First-principles data

orthorhombic SnCaO$_3$, ion: O, by: vacancy, directions: 3
functional: HSE06 (on a learned potential's structures, which DFT didn't relax again where its forces were small, with any size correction from that potential's own relaxations, and in HSE06's lattice)
V_O diffusion barrier E$_{mig}$ for transport in all three directions at the HSE06 level: 0.69 eV

VZn$_2$O$_4$ (Imma)
functional: HSE06 (on a learned potential's structures, which DFT didn't relax again where its forces were small, with any size correction from that potential's own relaxations, and in HSE06's lattice)
remark: here with no correction for the supercell's size
V_O diffusion barrier E$_{mig}$ for transport in all three directions at the HSE06 level: 1.28 eV

ZrCaO$_3$ (R3c), ion: O, by: vacancy, directions: 3
functional: HSE06 (on a learned potential's structures, which DFT didn't relax again where its forces were small, with any size correction from that potential's own relaxations, and in HSE06's lattice)
remark: here with no correction for the supercell's size
V_O diffusion barrier E$_{mig}$ for transport in all three directions at the HSE06 level: 0.59 eV

ThCu$_2$O$_4$ (I4$_1$/a), ion: O, by: vacancy, directions: 3
functional: a search for hops corrected in HSE06 (with a learned potential, which alone relaxed some or all structures)
V_O diffusion barrier E$_{mig}$ for transport in all three directions at the HSE06 level: 0.51 eV

NiBiLaGeO$_6$ (R3), ion: O, by: vacancy, directions: 3
functional: a search for hops corrected in HSE06 (with a learned potential, which alone relaxed some or all structures)
remark: here with no correction for the supercell's size
V_O diffusion barrier E$_{mig}$ for transport in all three directions at the HSE06 level: 0.47 eV

Cu$_3$CaO$_4$ (Pm$\bar{3}$n), ion: O, by: vacancy, directions: 3
functional: a search for hops corrected in HSE06 (with a learned potential, which alone relaxed some or all structures)
remark: here with no correction for the supercell's size
V_O diffusion barrier E$_{mig}$ for transport in all three directions at the HSE06 level: 0.46 eV

TiV2O4 (Fd-3m)
functional: HSE06 (on a learned potential's structures, which DFT didn't relax again where its forces were small, with any size correction from that potential's own relaxations, and in HSE06's lattice)
V_O diffusion barrier E$_{mig}$ for transport in all three directions at the HSE06 level: 1.86 eV

NiTiO3 (R3c), ion: O, by: vacancy, directions: 3
functional: HSE06 (on a learned potential's structures, which DFT didn't relax again where its forces were small, with any size correction from that potential's own relaxations, and in HSE06's lattice)
V_O diffusion barrier E$_{mig}$ for transport in all three directions at the HSE06 level: 1.03 eV